Calculated properties

TaBeB (P-6m2) by anisotropic Eliashberg theory in PBEsol -> superconducting critical temperature Tc (anisotropic Migdal–Eliashberg) 0.0 K